self-consistent phonons (a learned potential corrected by r²SCAN+rVV10, on DFT's structure as the potential relaxed it when warm) predicts that Cd5SeS4 (R3m) (temperature: 20) has a lowest static phonon frequency in the supercell at 20 K (SCPH, r2SCAN-corrected potential) of 15 1/cm, a static frequency of the softest cell-doubling mode at 20 K (SCPH, r2SCAN-corrected potential) of 15 1/cm, a static SCPH frequency of the lowest zone-center optical mode at 20 K using an r2SCAN-corrected MLIP of 25 1/cm, a static frequency of the softest zone-centre optic mode, when that mode is polar, from SCPH at 20 K using an r²SCAN-corrected interatomic potential of 25 1/cm, a lattice anharmonicity σ for thermal plus zero-point displacements at 20 K by SCPH with an r2SCAN-corrected machine-learning force field of 0.157 and an equilibrium volume at 20 K (SCPH, r2SCAN-corrected MLIP) of 25.77 Å^3/atom.